Calculated properties

wurtzite aluminum nitride in P63mc, hexagonal, Zn replacing Al complexed with Si replacing Al, in its lowest form at each charge / DFT-HSE06 (remark: not checked against measurements) / P_min (q = 0), lowest principal value of the elastic dipole tensor Pij (P > 0 for expansion): -0.7 eV / middle principal value of the elastic dipole tensor Pij at q = 0 (positive = expands the crystal): 0.6 eV / maximum eigenvalue of the elastic dipole tensor Pij for q = 0 (positive = expansive): 0.9 eV
4H-SiC in P63mc, Sc on Si's site next to interstitial H, in its lowest form at each charge / DD-r2SCAN (remark: not checked against measurements) / lowest eigenvalue of the elastic dipole tensor in charge state -2, with the Fermi level at the VBM (positive for lattice expansion): 17.1 eV / intermediate principal value of the elastic dipole tensor (positive = expansive) for charge state -2, Fermi level at the VBM: 17.8 eV / largest elastic dipole eigenvalue at charge -2, Fermi energy at the valence-band maximum (positive if the lattice expands): 20.8 eV
silicon-I, substitutional Pt atom complexed with a substitutional Ga atom, in its lowest form at each charge / DD-r2SCAN / P_min (q = 0), lowest principal value of the elastic dipole tensor Pij (P > 0 for expansion): -2.6 eV / middle principal value of the elastic dipole tensor Pij at q = 0 (positive = expands the crystal): -1.1 eV / maximum eigenvalue of the elastic dipole tensor Pij for q = 0 (positive = expansive): 7.1 eV
wurtzite GaN in P63mc, Cd on Ga's site next to a vacancy of N, in its lowest form at each charge / DFT-HSE06 (remark: not checked against measurements) / P_min (q = 0), lowest principal value of the elastic dipole tensor Pij (P > 0 for expansion): 1.1 eV / middle principal value of the elastic dipole tensor Pij at q = 0 (positive = expands the crystal): 4.5 eV / maximum eigenvalue of the elastic dipole tensor Pij for q = 0 (positive = expansive): 5.6 eV